Calculated properties

Compound & Theory & Remark & Thermochemical reaction threshold ΔE(0 K) [eV] \\
\hline
dissociative electron ionisation of an isolated WH$_{2}$F$_{3}$ molecule into WHF$_{3}$⁺, atomic hydrogen and 2 outgoing electrons & CCSD(T)//ωB97X-D3(BJ) & not checked against measurements & 10.80 \\